DFT results

PBEsol gives Co2NiCu (space group Pmm2) (-3.6% biaxial strain in the (001) plane, other dimensions held) a density of electronic states g(E) within roughly 0.2 eV on either side of the Fermi level of 1.003 states/eV per atom, an avg. Fermi velocity v_F of 2.583 10⁵ m/s, a DOS spin polarization near E_F of -68.04 %, a maximum spin magnetic moment on a single atom of 1.514 μ_B, an E_strained − E_unstrained of 47.01 meV atom⁻¹ and a ⟨σ_∥⟩ (tension positive) of -21.38 GPa.

revPBE predicts that TiWO4 (space group Cmmm) (-1.2% biaxial strain in the (001) plane) has a density of electronic states g(E) within roughly 0.2 eV on either side of the Fermi level of 0.633 states/eV per atom.

PBE+D3(BJ) gives Hf3Te4 (space group R-3m) (-0.75% biaxial strain in the (0001) plane) a density of electronic states g(E) within roughly 0.2 eV on either side of the Fermi level of 0.803 states/eV per atom and a ⟨σ_∥⟩ (tension positive) of -0.659 GPa.

PBE predicts that Ti2PN (space group P4/mmm) has a density of electronic states g(E) within roughly 0.2 eV on either side of the Fermi level of 0.580 states/eV per atom and an avg. Fermi velocity v_F of 5.166 10⁵ m/s.

WC gives PdNiGe2 (space group Pmc21) (-4.5% biaxial strain in the (001) plane, other dimensions held) a density of electronic states g(E) within roughly 0.2 eV on either side of the Fermi level of 0.279 states/eV per atom.

PBE predicts that rock-salt HfC (space group Fm-3m) has a density of electronic states g(E) within roughly 0.2 eV on either side of the Fermi level of 0.139 states/eV per atom.

r2SCAN gives Ag5AsBr2 (space group R-3m) (at 1.5 GPa) a density of electronic states g(E) within roughly 0.2 eV on either side of the Fermi level of 0.181 states/eV per atom.

LDA predicts that CdSnS2 (space group P4mm) (remark: doubtful) has a density of electronic states g(E) within roughly 0.2 eV on either side of the Fermi level of 0.158 states/eV per atom.